Calculated properties

With HISS, we obtain for Ru on the Cd site (RuCd) in CdTe (spin magnetic moments of 1 and 2 μB in charge states +1 and 0, respectively, metastable in charge state 0) (remark: a lower electronic state was found; such values missed their lab check) a Franck–Condon relaxation energy in charge state +1 after a vertical transition from charge state 0 of 0.34 eV, a SHR in charge state +1, from the geometry of charge state 0 of 38, an effective phonon energy at charge +1, +1/0 configuration coordinate of 8 meV, a Franck–Condon relaxation energy in charge state 0 after a vertical transition from charge state +1 of 0.35 eV, a SHR in charge state 0, from the geometry of charge state +1 of 39 and an effective phonon energy at charge 0, +1/0 configuration coordinate of 8 meV. Calculations on the H-Mg pair (H_i–Mg_Al) in alpha-Al2O3 (space group #167) (spin magnetic moments of 0 and 1 μB in charge states 0 and -1, respectively, metastable in charge state 0) with r²SCAN (remark: one charge is never the lowest (negative U); from an extrapolated curve; such values missed their lab check) yield a Franck–Condon relaxation energy in charge state -1 after a vertical transition from charge state 0 of 4.30 eV. With HSE, we obtain for the vacancy-Al pair (VO–AlSi) in quartz (SiO2) (space group #154) (spin magnetic moments of 0 and 1 μB in charge states +1 and 0, respectively, metastable in charge state 0) (remark: one charge is never the lowest (negative U); from an extrapolated curve; such values missed their lab check) a Franck–Condon relaxation energy in charge state 0 after a vertical transition from charge state +1 of 1.85 eV. With HSE, we obtain for the H-O pair (H_i–O_N) in β-Si3N4 (space group #176) (N site with 3 Si ligands, mean bond length 1.73 Å, net spin moment 0 μB when the charge is +2 and 1 μB when it is +1) (remark: one charge is never the lowest (negative U); the pair isn't bound at some charges; such values missed their lab check) a Franck–Condon relaxation energy in charge state +2 after a vertical transition from charge state +1 of 2.08 eV, a SHR in charge state +2, from the geometry of charge state +1 of 36, an effective phonon energy at charge +2, +2/+1 configuration coordinate of 55 meV, an effective phonon energy at charge +1, +2/+1 configuration coordinate of 41 meV and a free-to-bound emission linewidth at 0 K (hole capture in charge state +1) of 0.63 eV. Calculations on S on O's site next to a vacancy of O in wurtzite ZnO (space group P63mc) (net spin 0 μB at charge +2 and 1 μB at charge +1, in a metastable form at charge +1) with r²SCAN (remark: one charge is never the lowest (negative U); from an extrapolated curve; such values missed their lab check) yield a Franck–Condon relaxation energy in charge state +1 after a vertical transition from charge state +2 of 0.87 eV and a SHR in charge state +1, from the geometry of charge state +2 of 52. With HSE, we obtain for the vacancy-P pair (VC–PC) in 4H-SiC (hh configuration (hexagonal C site + hexagonal C site), total magnetic moment 1 μB for q = 0 and 0 μB for q = -1) (remark: one charge is never the lowest (negative U); such values missed their lab check) a Franck–Condon relaxation energy in charge state 0 after a vertical transition from charge state -1 of 0.60 eV, a SHR in charge state 0, from the geometry of charge state -1 of 20, an effective phonon energy at charge 0, 0/-1 configuration coordinate of 27 meV, a Franck–Condon relaxation energy in charge state -1 after a vertical transition from charge state 0 of 0.70 eV, a SHR in charge state -1, from the geometry of charge state 0 of 19 and an effective phonon energy at charge -1, 0/-1 configuration coordinate of 33 meV. With HSE, we obtain for S on O's site next to a vacancy of Ga in beta-Ga2O3 (space group C2/m) (on the Ga site with 4 O neighbours at a mean 1.84 Å and the O site with 3 Ga neighbours at a mean 1.87 Å, net spin 1 μB at charge 0 and 0 μB at charge -1) (remark: the same atoms are lower as another defect; such values missed their lab check) a Franck–Condon relaxation energy in charge state 0 after a vertical transition from charge state -1 of 1.19 eV, a SHR in charge state 0, from the geometry of charge state -1 of 37, an effective phonon energy at charge 0, 0/-1 configuration coordinate of 26 meV, a Franck–Condon relaxation energy in charge state -1 after a vertical transition from charge state 0 of 1.33 eV, a SHR in charge state -1, from the geometry of charge state 0 of 39 and an effective phonon energy at charge -1, 0/-1 configuration coordinate of 29 meV. Calculations on the Sn-Al pair (SnSi–AlSi) in Si (M_tot = 1 μ_B at q = 0, M_tot = 0 μ_B at q = -1) with DD-r2SCAN (remark: the pair isn't bound at some charges; from an extrapolated curve; such values missed their lab check) yield a Franck–Condon relaxation energy in charge state 0 after a vertical transition from charge state -1 of 0.10 eV and a SHR in charge state 0, from the geometry of charge state -1 of 4.5.